Simulation summary

- C11H15N5O3 in P-1: r2SCAN+rVV10 number of electrons in occupied 2p states per N atom 3.6, DOS-weighted average of E − E<sub>VBM</sub> over occupied N 2p states -5.91 eV
- C<sub>10</sub>H<sub>12</sub>N<sub>2</sub>O<sub>3</sub>S in P-1, No. 2: r2SCAN+rVV10 number of electrons in occupied 2p states per N atom 2.7, DOS-weighted average of E − E<sub>VBM</sub> over occupied N 2p states -6.94 eV, number of electrons in occupied 3p states per S atom 4.4, DOS-weighted average of E − E<sub>VBM</sub> over occupied S 3p states -1.15 eV
- Ti<sub>4</sub>CoSb<sub>2</sub> in I4/mcm, No. 140: DFT-r2SCAN number of electrons in occupied 5p states per Sb atom 3.8, band center ε_5p − E<sub>F</sub> of occupied Sb states -3.21 eV
- Ag<sub>2</sub>Zn<sub>2</sub>Ga<sub>3</sub> in C2/m, No. 12: DFT-r2SCAN number of electrons in occupied 4d states per Ag atom 9.8, band center ε_4d − E<sub>F</sub> of occupied Ag states -5.44 eV, number of electrons in occupied 3d states per Zn atom 10, band center ε_3d − E<sub>F</sub> of occupied Zn states -7.81 eV, number of electrons in occupied 4s states per Ga atom 1.4, band center ε_4s − E<sub>F</sub> of occupied Ga states -6.24 eV
- DyZnIn in P6<sub>3</sub>/mmc, No. 194: DFT-r2SCAN number of electrons in occupied 5p states per In atom 2.9, band center ε_5p − E<sub>F</sub> of occupied In states -2.16 eV
- C14H12BF2NO2 in Cc: r2SCAN+rVV10 number of electrons in occupied 2p states per O atom 4.4, DOS-weighted average of E − E<sub>VBM</sub> over occupied O 2p states -4.77 eV, number of electrons in occupied 2p states per N atom 3.3, DOS-weighted average of E − E<sub>VBM</sub> over occupied N 2p states -6.11 eV, number of electrons in occupied 2p states per F atom 5.5, DOS-weighted average of E − E<sub>VBM</sub> over occupied F 2p states -5.22 eV
- Na<sub>6</sub>Au<sub>7</sub>Cd<sub>16</sub> in Fm-3m, No. 225: DFT-r2SCAN number of electrons in occupied 5d states per Au atom 9.8, band center ε_5d − E<sub>F</sub> of occupied Au states -4.75 eV, number of electrons in occupied 4d states per Cd atom 10, band center ε_4d − E<sub>F</sub> of occupied Cd states -9.29 eV
- Sr3Pd4Sn2As2 in P-3m1: DFT-r2SCAN number of electrons in occupied 4d states per Pd atom 9.5, band center ε_4d − E<sub>F</sub> of occupied Pd states -3.01 eV, number of electrons in occupied 5s states per Sn atom 1.5, band center ε_5s − E<sub>F</sub> of occupied Sn states -7.39 eV, number of electrons in occupied 5p states per Sn atom 2.7, band center ε_5p − E<sub>F</sub> of occupied Sn states -2.82 eV
- ZnCr<sub>4</sub>Se<sub>8</sub> in F-43m, No. 216: DFT-r2SCAN number of electrons in occupied 3d states per Zn atom 10, band center ε_3d − E<sub>F</sub> of occupied Zn states -7.03 eV, number of electrons in occupied 3d states per Cr atom 4.8, band center ε_3d − E<sub>F</sub> of occupied Cr states -2.19 eV, number of electrons in occupied 4p states per Se atom 4.6, band center ε_4p − E<sub>F</sub> of occupied Se states -2.83 eV
- SnHfTe₃ in No. 62: r2SCAN+rVV10 number of electrons in occupied 5d states per Hf atom 2.8, number of electrons in occupied 5s states per Sn atom 1.9, DOS-weighted average of E − E<sub>VBM</sub> over occupied Sn 5s states -6.04 eV, number of electrons in occupied 5p states per Sn atom 2.0, number of electrons in occupied 5s states per Te atom 1.8, DOS-weighted average of E − E<sub>VBM</sub> over occupied Te 5s states -11.14 eV
- silver lanthanum double molybdate (LaAgMo<sub>2</sub>O<sub>8</sub>) in P-3m1, No. 164: DFT-r2SCAN number of electrons in occupied 4d states per Mo atom 3.4, DOS-weighted average of E − E<sub>VBM</sub> over occupied Mo 4d states -4.17 eV, number of electrons in occupied 2p states per O atom 4.7, DOS-weighted average of E − E<sub>VBM</sub> over occupied O 2p states -2.51 eV
- BaFeCd<sub>2</sub>H<sub>8</sub> in P-3m1, No. 164: DFT-r2SCAN number of electrons in occupied 5p states per Ba atom 6.0, DOS-weighted average of E − E<sub>VBM</sub> over occupied Ba 5p states -12.65 eV, number of electrons in occupied 3d states per Fe atom 7.3, DOS-weighted average of E − E<sub>VBM</sub> over occupied Fe 3d states -0.91 eV, number of electrons in occupied 4d states per Cd atom 10, DOS-weighted average of E − E<sub>VBM</sub> over occupied Cd 4d states -8.15 eV
- La2RuAuN in P4/mmm: DFT-r2SCAN number of electrons in occupied 5d states per Au atom 9.6, band center ε_5d − E<sub>F</sub> of occupied Au states -4.91 eV, number of electrons in occupied 2p states per N atom 3.9, band center ε_2p − E<sub>F</sub> of occupied N states -4.85 eV
- TiTaNb<sub>2</sub>C<sub>4</sub> in P2/m, No. 10: DFT-r2SCAN number of electrons in occupied 3d states per Ti atom 2.7, band center ε_3d − E<sub>F</sub> of occupied Ti states -3.79 eV, number of electrons in occupied 5d states per Ta atom 3.6, number of electrons in occupied 4d states per Nb atom 3.9, number of electrons in occupied 2p states per C atom 3.3, band center ε_2p − E<sub>F</sub> of occupied C states -4.37 eV
- europium borohydride (Eu(BH<sub>4</sub>)<sub>2</sub>) in Pbcn, No. 60: DFT-r2SCAN number of electrons in occupied 5d states per Eu atom 0.9, DOS-weighted average of E − E<sub>VBM</sub> over occupied Eu 5d states -6.72 eV, number of electrons in occupied 4f states per Eu atom 7.0, DOS-weighted average of E − E<sub>VBM</sub> over occupied Eu 4f states -0.14 eV, number of electrons in occupied 2p states per B atom 2.7, DOS-weighted average of E − E<sub>VBM</sub> over occupied B 2p states -5.29 eV
- CsIrPoO<sub>6</sub> in Imma, No. 74: DFT-r2SCAN number of electrons in occupied 2p states per O atom 4.8, band center ε_2p − E<sub>F</sub> of occupied O states -3.35 eV
- Li<sub>2</sub>In<sub>2</sub>SiS<sub>6</sub> in Cc, No. 9: DFT-r2SCAN number of electrons in occupied 5s states per In atom 0.9, DOS-weighted average of E − E<sub>VBM</sub> over occupied In 5s states -5.70 eV, number of electrons in occupied 5p states per In atom 1.5, number of electrons in occupied 3p states per Si atom 2.2, number of electrons in occupied 3p states per S atom 4.8, DOS-weighted average of E − E<sub>VBM</sub> over occupied S 3p states -1.85 eV
- Ba<sub>2</sub>Pd<sub>4</sub>AgGa<sub>3</sub> in P-4m2, No. 115: DFT-r2SCAN number of electrons in occupied 5p states per Ba atom 5.9, band center ε_5p − E<sub>F</sub> of occupied Ba states -13.45 eV, number of electrons in occupied 4d states per Pd atom 9.4, band center ε_4d − E<sub>F</sub> of occupied Pd states -3.03 eV, number of electrons in occupied 4d states per Ag atom 9.8, band center ε_4d − E<sub>F</sub> of occupied Ag states -4.81 eV
- C10H10Br4Cl2CuN2 in C2/c: r2SCAN+rVV10 number of electrons in occupied 2p states per N atom 3.0, DOS-weighted average of E − E<sub>VBM</sub> over occupied N 2p states -7.07 eV, number of electrons in occupied 1s states per H atom 0.6, DOS-weighted average of E − E<sub>VBM</sub> over occupied H 1s states -6.80 eV, number of electrons in occupied 3d states per Cu atom 9.4, DOS-weighted average of E − E<sub>VBM</sub> over occupied Cu 3d states -1.93 eV
- Rb<sub>2</sub>LiPuF<sub>6</sub> in Fm-3m, No. 225: r2SCAN+U number of electrons in occupied 4p states per Rb atom 5.9, DOS-weighted average of E − E<sub>VBM</sub> over occupied Rb 4p states -11.25 eV, number of electrons in occupied 6d states per Pu atom 1.1, DOS-weighted average of E − E<sub>VBM</sub> over occupied Pu 6d states -5.70 eV, number of electrons in occupied 5f states per Pu atom 5.2, DOS-weighted average of E − E<sub>VBM</sub> over occupied Pu 5f states -0.37 eV
- Y<sub>7</sub>PtS<sub>5</sub> in Cmcm, No. 63: DFT-r2SCAN number of electrons in occupied 4d states per Y atom 2.1, number of electrons in occupied 5d states per Pt atom 8.9, band center ε_5d − E<sub>F</sub> of occupied Pt states -3.43 eV, number of electrons in occupied 3p states per S atom 4.6, band center ε_3p − E<sub>F</sub> of occupied S states -5.44 eV
- CuBS2 in I-42d: DFT-r2SCAN number of electrons in occupied 3d states per Cu atom 9.8, DOS-weighted average of E − E<sub>VBM</sub> over occupied Cu 3d states -2.11 eV, number of electrons in occupied 2p states per B atom 2.3, number of electrons in occupied 3p states per S atom 4.5, DOS-weighted average of E − E<sub>VBM</sub> over occupied S 3p states -4.92 eV
- Pt<sub>2</sub>GeSi<sub>2</sub> in P2<sub>1</sub>/m, No. 11: DFT-r2SCAN number of electrons in occupied 5d states per Pt atom 8.9, band center ε_5d − E<sub>F</sub> of occupied Pt states -4.45 eV, number of electrons in occupied 4s states per Ge atom 1.5, band center ε_4s − E<sub>F</sub> of occupied Ge states -8.75 eV, number of electrons in occupied 4p states per Ge atom 2.6, band center ε_4p − E<sub>F</sub> of occupied Ge states -4.23 eV
- Tl<sub>2</sub>GeTe<sub>3</sub> in Pnma, No. 62: r2SCAN+rVV10 number of electrons in occupied 5s states per Te atom 1.8, DOS-weighted average of E − E<sub>VBM</sub> over occupied Te 5s states -10.89 eV, number of electrons in occupied 5p states per Te atom 4.2, DOS-weighted average of E − E<sub>VBM</sub> over occupied Te 5p states -2.38 eV